Simulation summary

Formula; Symmetry; Theory; net spin moment [μB/atom]
B2 PtSc; Pm3̄m, #221; r²SCAN; 0.00
Al₅Sr₄; P3̄m1, #164; r²SCAN; 0.00
ReNbO₆; P4, #75; r²SCAN+rVV10; 0.00
Sn₄IrLi; I4/mcm, #140; GGA-PBE; 0.00